When the reactant complex of the gas-phase silylation Ni(tmeda)Cl2 + SiHCl3 → Ni(SiCl3)(tmeda)Cl + HCl (triplet; tmeda: tetramethylethylenediamine) is calculated with ωB97X-D3(BJ), the Ni-Cl bond length (bond that breaks during the reaction) is 2.24 Å, the Mayer bond index of the Ni-Cl bond that the reaction cleaves is 0.75, the H-Si bond length (bond that breaks during the reaction) is 1.46 Å, the Mayer bond index of the H-Si bond that the reaction cleaves is 0.95, the Ni–Si distance (bond formed in the reaction) is 4.25 Å and the Ni-Si Mayer bond order (bond formed by the reaction) is 0.00.

When the TS for the homogeneous vapor-phase exchange of ligands that converts NiCl2 and SiH2I2 into NiClI and SiH2ClI (reaction path with spin multiplicity 3) is calculated with ωB97X-D3(BJ), the breaking nickel–chlorine bond distance is 2.35 Å, the Mayer bond index of the breaking Ni···Cl bond is 0.49, the breaking silicon–iodine bond distance is 2.71 Å, the Mayer bond index of the breaking Si···I bond is 0.70, the forming Ni–I bond length is 2.59 Å and the Ni–I Mayer bond order (forming bond) is 0.65.